{"compound": "AgS2TaO7", "space_group": "Cmcm, orthorhombic", "method": "r2SCAN+D3(BJ)", "mean atomic volume [Å³ per atom]": 13.5}
{"compound": "C18Br6", "space_group": "Fdd2, orthorhombic", "system": "under 1.5 GPa pressure", "method": "GW (G0W0 from PBEsol)", "calculated energy band gap [eV]": 2.33}
{"compound": "In2TeS", "space_group": "Ima2", "system": "-1.2% biaxial strain in the (001) plane", "method": "HSE06", "calculated lowest direct bandgap [eV]": 0.306}
{"compound": "RePt2", "space_group": "I41/amd", "method": "OFR2", "electronic density of states near the Fermi level (within about 0.4 eV) [states/eV per atom]": 0.955}
{"compound": "VTi2Si3C6", "space_group": "P3m1, trigonal", "system": "under 4 GPa pressure", "method": "WC", "mean atomic volume [Å³ per atom]": 11.2}
{"compound": "β-Al2TiO5", "space_group": "Cmcm", "system": "-2.4% biaxial strain in the (001) plane", "method": "PBEsol", "hole effective mass mh* harmonically averaged over directions [m₀]": 1.173, "strain-induced change in total energy [meV per atom]": 15.29, "mean in-plane stress (negative in compression) [GPa]": -9.969}
{"compound": "MgLa2Te4", "space_group": "R-3m", "method": "r2SCAN+D3(BJ)", "mean atomic volume [Å³ per atom]": 35.5}
{"compound": "MoMnIrGe", "space_group": "F-43m, cubic", "method": "HSE06", "remark": "doubtful", "calculated energy band gap [eV]": 0.00}
{"compound": "Ti2WAl", "space_group": "P4/mmm", "method": "optPBE-vdW", "remark": "without LO-TO splitting", "highest-frequency Γ mode without LO–TO splitting [cm-1]": 301}
{"compound": "MgAg2MnO4", "space_group": "P2/m, monoclinic", "system": "biaxially strained by -2.25% in the (001) plane", "method": "MACE-MPA-0 (machine-learned potential)", "mean atomic volume [Å³ per atom]": 12.0}
{"compound": "VBr3", "system": "isolated sheet, keeping the VCl3 lattice", "method": "PBEsol", "maximum site-projected spin moment [μ_B]": 1.711}
{"compound": "TaCo", "space_group": "Pnma, orthorhombic", "method": "HISS", "electronic density of states near the Fermi level (within about 0.2 eV) [states/eV per atom]": 0.147}